Task: estimate the r²SCAN result for MoPt2O4 (R-3m).
Answer: volume 13.1 Å³/atom

Q: What does r²SCAN give for TiTa2W2N3 (I4/mmm)?
A: The volume is 11.7 Å³/atom.

Task: estimate the r²SCAN result for V11ReSi4 (P-4m2).
Answer: volume 12.8 Å³/atom

Q: What does r²SCAN+U give for Mn2CaSr3O8 (P4mm)?
A: The volume is 12.5 Å³/atom.

Q: What does r²SCAN+rVV10 give for CaCs2Te2 (Cmc21)?
A: The volume is 48.7 Å³/atom.

Task: estimate the r²SCAN result for Se5S (P2/c).
Answer: volume 30.2 Å³/atom

Q: What does r²SCAN give for YCa2SiO (Pnma)?
A: The volume is 20.4 Å³/atom.

Q: What does r²SCAN give for Ag4Li (I4/mmm)?
A: The volume is 16.7 Å³/atom.